bare Cu(111), ordered monolayer of the phosphonic acid C18H39O3P (R-PO(OH)2 → RPO3* + H2, R = octadecyl), 5.21 molecules per nm², 2 per cell by rev-vdW-DF2 (remark: includes a rearrangement of the surface) => gauche defect count of the molecular tails 0 per cell, mean number of surface anchoring bonds 4.5 per molecule, mean d(O_mol–Cu_surf) 1.98 Å
hydroxyl-covered (0001) plane of α-phase Al₂O₃ with 15.3 × 10¹⁴ bridging OH groups per cm², ordered monolayer of the aminosilane C15H35NSi (O-H* + R-SiMe2(NMe2) → O-SiMe2R* + HNMe2, R = undecyl), packing density 3.41 molecules/nm², 2 per supercell by rev-vdW-DF2 => gauche defect count of the molecular tails 1 per cell, mean number of surface anchoring bonds 1 per molecule, mean d(Si_mol–O_surf) 1.68 Å